DFT results

FeTaTe2 (P3m1, trigonal) | TASK | computed energy band gap 0.00 eV
Cl3Rb (P-1, triclinic), (100) slab, 22.0 Å thick film | r²SCAN | electron affinity (EA) 4.54 eV
NiPd2Sc3 (P4/mmm, tetragonal) | vdW-DF3-opt1 | density of states within about 0.4 eV of the Fermi energy 0.712 states/eV per atom
Ag4Cu4PtRu5 (P-1, triclinic) | optB88-vdW (remark: doubtful: it includes the strain energy of another functional's geometry) | formation energy from the elements 0.26 eV/atom
Sn4GeSi3 (Amm2), P substituting for Ge, 1 in 4 | HSE06 | computed max. energy gap near EF 0.256 eV | computed energy gap between occupied and unoccupied states 0.000 eV
TiPd2Sn, (100) film, about 8 Å thick ({110} on the underlying tetragonal axes), with Ni for the outermost Pd | GGA-PBEsol | total magnetic moment per atom 0.21 μB per atom
Mn3Fe2Si3 (P63/mcm) | GGA-PBEsol | density of states within about 0.4 eV of the Fermi energy 1.074 states/eV per atom | spin polarisation of the electronic states near the Fermi level -3.13 % | largest local magnetic moment (spin contribution) 0.815 Bohr magnetons
BrCl6Cs2Cu (I4/mmm, tetragonal), (100) slab, 15.0 Å thick film | SG4 | electron affinity (EA) 5.82 eV